Simulation summary

HfZr2S6 (P-31m) by HSE06+D3(BJ) → calculated Eg 1.72 eV
HoAu2 (I4/mmm, No. 139), (001) facet, 9.0 Å thick layer by PBEsol+SOC → highest spin moment of any atom 3.389 μB, highest atom-resolved orbital moment mL in absolute value 3.699 μB
Mg4AuSn (R-3m), neutral Au interstitial, 24-atom cell, from the pure elements by SevenNet-l3i5 (machine-learned potential) → ΔEf -0.67 eV
La2Rh3ZnP4 (P-4m2, No. 115), lithium-on-zinc substitution, site fraction 1/4 by HSE06 → substitution energy -0.69 eV
BiSb2GaTe6 (Cm, No. 8), isolated sheet, 2 layers thick by BEEF-vdW → ionization potential 5.02 eV
Cu2InAlO4 (Imm2) by HSE06 → calculated widest DOS gap near the Fermi level EF 2.462 eV, calculated occupied-unoccupied gap 2.462 eV
Ba8RhAu4 (R-3m), neutral Au vacancy (site 1 of 2), 26-atom cell by r2SCAN → density of states within about 0.4 eV of the Fermi energy 0.759 states/eV per atom
Ba2Sr6Ca (C2/m, No. 12), (100) facet, 6.2 Å thick layer by PBEsol → electron work function 2.52 eV
TiRh2 (Cmmm, No. 65), (010) facet, 11.8 Å thick layer by HSE06 → calculated Eg 0.00 eV
Cd7ZnSe5Te3 (P3m1, No. 156), bismuth-on-selenium substitution (site 3 of 5), site fraction 1/15 by PBEsol → substitution energy 2.34 eV
Nb2Al3 (C2/m, No. 12), (100) facet, 10.4 Å thick layer by r2SCAN → mean nearest-neighbor separation 2.706 Å, geometric slab thickness excluding atomic radii 9.344 Å, separation of the closest pair of atoms 2.672 Å
BaPt4Al4, (101)-cut slab, film thickness ~8 Å, plane indexed on the ordered lattice by HSE06 → calculated Eg 0.00 eV
L12 TiAl3 (Pm-3m), Na substituting for Ti, 1 in 8 by rev-vdW-DF2 (remark: doubtful: it includes the strain energy of another functional's geometry) → substitution energy 1.81 eV
famatinite Cu3SbS4 (I-42m, No. 121), bismuth-on-antimony substitution, site fraction 1/4 by BEEF-vdW → density of states within about 0.4 eV of the Fermi energy 0.471 states/eV per atom
HgZnSe2 (Pna21, No. 33), (100) facet, 14.3 Å thick layer by BLYP+D3 → ionization potential 5.29 eV
La4PdAg3 (P4/mmm, No. 123), gold-on-silver substitution (14-fold site), site fraction 1/12 by AM05 (remark: doubtful: it includes the strain energy of another functional's geometry) → substitution energy -0.98 eV
Pb4Se3Te (P4/mmm, No. 123), (110) facet, 6.2 Å thick layer by PBEsol → conduction band minimum below the vacuum level 3.42 eV
MnCoP6 (C2/m, No. 12), neutral antisite cobalt on the manganese sublattice, 32-site supercell, all Δμ = 0 relative to the elemental phases by r2SCAN → ΔEf -0.83 eV
SrSc4Zn5 (P4/mmm, No. 123), (110) facet, 4.8 Å thick layer by HSE06 → calculated Eg 0.00 eV
TiMo3Se2Te6 (P3m1, No. 156) by MGGAC → density of states within about 0.4 eV of the Fermi energy 0.218 states/eV per atom
AgInBi (F-43m), neutral Ag-on-In antisite, 24-atom cell by r2SCAN (remark: doubtful) → density of states within about 0.4 eV of the Fermi energy 0.477 states/eV per atom
SrNb5O8 (P4/m, No. 83), neutral vacancy on the oxygen sublattice (site 1 of 2), calculated in a cell of 28 atoms by HISS → density of states within about 0.4 eV of the Fermi energy 0.146 states/eV per atom
CoPd4Pt4 (Cm, No. 8) by OFR2 → density of states within about 0.4 eV of the Fermi energy 1.201 states/eV per atom, spin polarization near the Fermi level -15.80 %, highest spin moment of any atom 2.170 μB
Zr2Pt2Te2SSe5 (Pm) by MS0 (remark: doubtful: it includes the strain energy of another functional's geometry) → formation energy referenced to the Pm phases of Zr2Pt2S3Se5 and Zr2Pt2Te3Se5 37.80 meV/atom